DFT results

CaBi2O(BO3)2 [No. 62] / r²SCAN shifted to the HSE06 gap+SOC / long-wavelength refractive index 2.10 / high-frequency relative permittivity 4.41 / refractive index at 589 nm 2.17 / birefringence in the long-wavelength limit 0.126 / Δn at 589 nm 0.144 / ν_d 20
BaHg2TcF8 [P-1] / r²SCAN shifted to the HSE06 gap / long-wavelength refractive index 1.65 / high-frequency relative permittivity 2.74 / refractive index at 589 nm 1.68 / birefringence in the long-wavelength limit 0.192 / Δn at 589 nm 0.215 / ν_d 36
PbLa2F8 [No. 12] / r²SCAN shifted to the HSE06 gap+SOC / long-wavelength refractive index 1.70 / high-frequency relative permittivity 2.90 / refractive index at 589 nm 1.72 / birefringence in the long-wavelength limit 0.032 / Δn at 589 nm 0.032 / ν_d 54
Sr3YbRhO6 [No. 167] / r²SCAN shifted to the HSE06 gap / long-wavelength refractive index 1.99 / high-frequency relative permittivity 3.97 / refractive index at 589 nm 2.04 / birefringence in the long-wavelength limit 0.219 / Δn at 589 nm 0.274 / ν_d 26
CsGa3S5 [No. 14] / r²SCAN+rVV10 shifted to the HSE06 gap / long-wavelength refractive index 2.13 / high-frequency relative permittivity 4.56 / refractive index at 589 nm 2.21 / birefringence in the long-wavelength limit 0.056 / Δn at 589 nm 0.060 / ν_d 21
K3Ti2TaO8 [P-3m1] / r²SCAN shifted to the HSE06 gap / long-wavelength refractive index 1.87 / high-frequency relative permittivity 3.50 / refractive index at 589 nm 1.91 / birefringence in the long-wavelength limit 0.115 / Δn at 589 nm 0.122 / ν_d 29
Ca2SiB2O7 [No. 113] / r²SCAN shifted to the HSE06 gap / long-wavelength refractive index 1.70 / high-frequency relative permittivity 2.88 / refractive index at 589 nm 1.71 / birefringence in the long-wavelength limit 0.012 / Δn at 589 nm 0.012 / ν_d 79
C2H5NS [No. 14] / r²SCAN+rVV10 shifted to the HSE06 gap / long-wavelength refractive index 1.79 / high-frequency relative permittivity 3.20 / refractive index at 589 nm 1.84 / birefringence in the long-wavelength limit 0.315 / Δn at 589 nm 0.362 / ν_d 22
chalcopyrite ZnSiSb2 / r²SCAN+rVV10 shifted to the HSE06 gap / long-wavelength refractive index 3.62 / high-frequency relative permittivity 13.1 / refractive index at 589 nm 5.30 / birefringence in the long-wavelength limit 0.031 / Δn at 589 nm 0.136 / absorption threshold for vertical transitions at α = 1 μm⁻¹ 1.51 eV
Tl2CuPSe4 [No. 82] / r²SCAN+rVV10 shifted to the HSE06 gap / long-wavelength refractive index 3.02 / high-frequency relative permittivity 9.12 / refractive index at 589 nm 3.70 / birefringence in the long-wavelength limit 0.302 / Δn at 589 nm 0.343 / absorption threshold for vertical transitions at α = 1 μm⁻¹ 1.73 eV
Rb2Pu(BO3)2 [R-3m] / r²SCAN shifted to the HSE06 gap / long-wavelength refractive index 1.75 / high-frequency relative permittivity 3.05 / refractive index at 589 nm 1.78 / birefringence in the long-wavelength limit 0.127 / Δn at 589 nm 0.149 / ν_d 28
Li4Pb3O8 [R-3m] / r²SCAN shifted to the HSE06 gap / long-wavelength refractive index 2.03 / high-frequency relative permittivity 4.10 / refractive index at 589 nm 2.11 / birefringence in the long-wavelength limit 0.105 / Δn at 589 nm 0.114 / absorption threshold for vertical transitions at α = 1 μm⁻¹ 3.00 eV
Na3NdAc2Se6 [No. 12] / r²SCAN+rVV10 shifted to the HSE06 gap / long-wavelength refractive index 2.31 / high-frequency relative permittivity 5.35 / refractive index at 589 nm 2.46 / birefringence in the long-wavelength limit 0.111 / Δn at 589 nm 0.138 / ν_d 11
Ba2GeSb2 [No. 14] / r²SCAN+rVV10 shifted to the HSE06 gap / long-wavelength refractive index 3.47 / high-frequency relative permittivity 12.1 / refractive index at 589 nm 3.61 / birefringence in the long-wavelength limit 0.435 / Δn at 589 nm 0.419 / absorption threshold for vertical transitions at α = 1 μm⁻¹ 1.10 eV
Cd2As3I [C2/c] / r²SCAN+rVV10 shifted to the HSE06 gap / long-wavelength refractive index 3.14 / high-frequency relative permittivity 9.84 / refractive index at 589 nm 3.87 / birefringence in the long-wavelength limit 0.101 / Δn at 589 nm 0.486 / absorption threshold for vertical transitions at α = 1 μm⁻¹ 1.87 eV
Ba2Ca2Bi3 [C2/m] / r²SCAN+rVV10 shifted to the HSE06 gap / long-wavelength refractive index 3.11 / high-frequency relative permittivity 9.69 / refractive index at 589 nm 3.83 / birefringence in the long-wavelength limit 0.392 / Δn at 589 nm 0.273 / absorption threshold for vertical transitions at α = 1 μm⁻¹ 1.13 eV